Computed values

Q: What does DFT-r2SCAN give for the Ti_Ru-N_i pair in Ru (ruthenium metal) in P63/mmc, #194 (96-site cell, d_pair = 4.29 Å, 1 host neighbor in common, CN(N–Ru) = 6)?
A: The change in the relaxation volume on pairing is -0.1 Å³, the largest displacement of a host atom is 0.14 Å, the Bader charge of Ti is 1.42 e, the shortest Ti-Ru distance is 2.61 Å, the displacement of Ti off the lattice site is 0.01 Å and the Bader charge of N is -1.09 e.